Crystal  Space group  System  Theory  Remark  Result
Nb5Ru6Pt (001)  Immm  19.0 Å thick layer  HISS  -  density of states within about 0.2 eV of the Fermi level 0.478 states/eV per atom
Pd4Au4Bi  -  (100) film, ~9 Å thick, indexed on the ordered crystal's axes, outermost Au replaced by Cu  r²SCAN  -  density of states within about 0.2 eV of the Fermi level 0.508 states/eV per atom
CoPt8 (110)  I4/mmm  17.5 Å thick layer  r²SCAN  doubtful: the cells may be in different spin or electronic states, so their differences needn't come from the stated change  density of states within about 0.2 eV of the Fermi level 1.103 states/eV per atom; spin polarisation near the Fermi level -12.30 %; largest spin moment on one atom 2.345 μB
SrAuCuGe2  I-4m2  (100) surface, 8.7 Å film  r2SCAN+SOC  doubtful  density of states within about 0.2 eV of the Fermi level 0.381 states/eV per atom
CaCoMnGe2 (100)  I-4m2  3.9 Å thick layer  PBEsol+SOC  -  density of states within about 0.2 eV of the Fermi level 0.755 states/eV per atom; largest spin moment on one atom 3.273 μB; largest orbital moment on one atom, in size 0.028 μB
YMnC2  P63/mmc  (11-20) surface, 6.7 Å film  r²SCAN  -  density of states within about 0.2 eV of the Fermi level 0.287 states/eV per atom; spin polarisation near the Fermi level -27.51 %; largest spin moment on one atom 2.904 μB
SrIr2Ge2 (100)  I4/mmm  6.3 Å thick layer  HISS  doubtful  density of states within about 0.2 eV of the Fermi level 0.384 states/eV per atom
Ti3FeIr2 (101)  P4/mmm  5.6 Å thick layer  PBEsol  doubtful  density of states within about 0.2 eV of the Fermi level 0.662 states/eV per atom
HfCuSiAs (100)  P4/nmm  7.2 Å thick layer  PBEsol  -  density of states within about 0.2 eV of the Fermi level 0.491 states/eV per atom
V7Ru (100)  I4/mmm  10.5 Å thick layer  PBEsol  -  density of states within about 0.2 eV of the Fermi level 1.114 states/eV per atom
ordered SrZnGe0.5Sn0.5  P-6m2  -  LDA  -  density of states within about 0.2 eV of the Fermi level 0.293 states/eV per atom
Mg5Y  P4/mmm  (101) surface, 13.3 Å film  PBEsol  -  density of states within about 0.2 eV of the Fermi level 0.761 states/eV per atom
Y2Pt6P  R-3m  (0001) surface, 22.7 Å film  PBEsol  -  density of states within about 0.2 eV of the Fermi level 0.294 states/eV per atom
Zr4CoAg (110)  P4/mmm  4.5 Å thick layer  HSE12s  -  density of states within about 0.2 eV of the Fermi level 0.625 states/eV per atom; largest spin moment on one atom 1.850 μB
Zr3CAs (110)  Cmcm  6.6 Å thick layer  HSE06  -  density of states within about 0.2 eV of the Fermi level 0.463 states/eV per atom
FeAs4  C2/m  (001) surface, 13.9 Å film  optPBE-vdW  -  density of states within about 0.2 eV of the Fermi level 0.485 states/eV per atom